## gas-phase reactant complex (RC) in which (CH3)2NNH2 meets Cu(acac)2 ahead of protolytic exchange to Cu(CH3N(CH3)NH)(acac) + Hacac, doublet; Hacac: acetylacetone (enol), acac: acetylacetonate
ωB97X-D3(BJ) results
r_H–O (bond formed during the reaction): 2.35 Å
Mayer bond index of the H-O bond that the reaction creates: 0.00